## monoclinic HfO2 in P21/c, iron interstitial defect, charge +1, spin 3/2, about Ci symmetry, nucleus: Hf with 7 O at 2.03 to 2.26 Å, 4.68 Å from the atom with the most spin, mean of 2 alike
r2SCAN on HSE06 geometries results
remark: hardly checked against measurements for such a metal; the isotropic part lacks core polarization
A_iso(¹⁷⁷Hf): 0.86 MHz
¹⁷⁷Hf anisotropic hyperfine parameter b (A∥ = a + 2b): 0.14 MHz

## wurtzite AlN with Li on 2.08% of the cation sites and Si on 4.17% of the cation sites, stress-free, one quasi-random Al45Si2LiN48 cell
r²SCAN results
c-axis longitudinal acoustic velocity with piezoelectric stiffening: 11.10 km s⁻¹

## HF on Mo(110) bearing a (2×1) half layer of O at threefold sites, coverage 0.89 per nm², reacted: split into F (on Mo) and H (on Mo), 1 F-H bond opened
rev-vdW-DF2 results
remark: not checked against measurements; other products may be lower
reaction energy for chemisorption from the gas, with reaction at the surface (negative = exothermic): -1.35 eV

## Si in Fd-3m, interstitial chlorine atom at the Frank partial dislocation bounding an extrinsic stacking fault, Burgers vector 1/3⟨111⟩, line along ⟨110⟩, fault plane (111), core structure: 5/7 ring, with every atom fourfold, one defect per 15.4 Å of line
r²SCAN results
shortest bond length of Cl at the dislocation core in the +1 charge state: 2.18 Å
Loewdin partial charge of the chlorine atom at the dislocation core, for overall defect charge +1: -0.07 e
distance from the dislocation core center to the most stable site, q = +1: 2.6 Å
ΔV/V (Voronoi) of its most favorable site in the clean core (q = +1): 3.8 %

## a 4-atom Ag cluster on a free monolayer of MoS2, with one top S in 16 missing, lowest form found, unreacted with the surface
HSE06+D3(BJ)//r2SCAN+rVV10 results
remark: the same calculation in r2SCAN+rVV10 missed its lab check; each separated part has a vacancy of its own
energy gain per atom on clustering of isolated adatoms (positive if clustering is favourable): -0.68 eV
fragmentation energy into adsorbed clusters of 2 and 2 atoms: 0.68 eV

## amorphous InGaZnO4 (cooled at 270 K/ps), Zn atom (bonded to 4 O at 1.90 to 2.11 Å) (the higher in coupling of 2 such), defect-free, quenched sample 2
r2SCAN with semicore states results
remark: such values missed their lab check; a learned potential made the glass
electric quadrupole interaction constant C_Q(⁶⁷Zn): 41.0 MHz

## rock salt GaN with Mg on 4.17% of the cation sites and Ti on 4.17% of the cation sites, stress-free, one quasi-random Ga44Mg2Ti2N48 cell
r2SCAN+rVV10 results
effective coordination of Ga atoms: 6.0
mean bond distance of Ga to its bonded neighbours: 2.105 Å
effective coordination of Ti atoms: 5.9
mean bond distance of Ti to its bonded neighbours: 2.084 Å
effective coordination of Mg atoms: 6.0
mean bond distance of Mg to its bonded neighbours: 2.179 Å

## asymmetric 51.7° grain boundary (6 -8 5)/(2 0 -1) (Σ25) in fluorite NiSi2
r²SCAN results
excess volume per unit area: 0.34 Å
nearest-neighbour Si–Si spacing (minimum): 2.33 Å
nearest-neighbor Si-Ni distance (shortest): 2.19 Å
nearest-neighbour Ni–Ni spacing (minimum): 2.49 Å

## gas-phase dissociative ionization e⁻ + VMe2 → VMe + CH3⁺ + 2 e⁻
ωB97M-V//ωB97X-D3(BJ) results
remark: not checked against measurements
thermochemical reaction threshold ΔE(0 K): 12.20 eV

## methylated a-SiO2 slab modeling SiOCH, bearing 2.8 Si-CH3 groups and 1.4 OH groups per nm², (benzene)(1,3-cyclohexadiene)ruthenium adsorbed on a full inhibitor layer of bis(dimethylamino)dimethylsilane (bound by SiMe2(NMe2)2 + H* → SiC4H12N* + C2H7N; 0.7 per nm²), 1.45 nm² cell
r2SCAN+rVV10 results
remark: one patch of a glass that a learned potential made; the slab may have a lower form
nearest-neighbor distance from the molecule's H to surface Si: 2.93 Å
height of the precursor Ru atom above the topmost heavy atom of the undisturbed layer: 0.1 Å
total Bader charge of the adsorbed molecule: 0.01 e

## the aqueous cleavage of the Si-O bond of Si(CH3)3-OSiH3 (a cluster model of a low-k organosilicate) by H2SO4, 3 further explicit waters, etchant at 1 mol/L, its parts already together, direct path with no adduct
ωB97M-V/SMD//B3LYP-D4 results
remark: this method missed its lab check
Gibbs free energy of activation ΔG‡ at 25 °C for the greatest climb from the reactants or any previously reached minimum: 88.1 kJ/mol
per-bond log10 TST rate (rate in s⁻¹) for 1 M preassociated etchant at T = 25 °C: -2.6

## AlH3(N(CH3)3) on the Al/Sc-terminated Al3Sc(111) surface
r2SCAN+rVV10//rev-vdW-DF2 results
remark: the same calculation in rev-vdW-DF2 missed its lab check on binding energies; some starts fell apart, so it may be short-lived
ΔG_ads (harmonic approximation, 200 °C, 10 Pa): -0.33 eV
ΔG_ads (harmonic approximation, 300 °C, 10 Pa): -0.07 eV
ΔG_ads (harmonic approximation, 400 °C, 10 Pa): 0.19 eV